Crystal  System  Method  Remark  H − H(separated reactants) at 298 K [kJ/mol]
the product complex of the gas-phase silylation Co(CH2CHCH2)(CO)3 + Si2H6 → Co(SiH3)(CO)3 + SiH3CH2CHCH2  singlet  r²SCAN-D4//ωB97X-D3(BJ)  not checked against measurements  -59.5